Calculated properties

| formula | space group | case | theory | result |
|---|---|---|---|---|
| AlBAs2 | R3m | +1.2% uniaxial strain along [1-100] | PET-MAD-S 1.6 (machine-learned potential) | V/N 18.4 Å³ per atom |
| YIn2N3 | Immm | -0.8% biaxial strain in the (001) plane | HSE06@PBE | theoretical band gap 1.20 eV |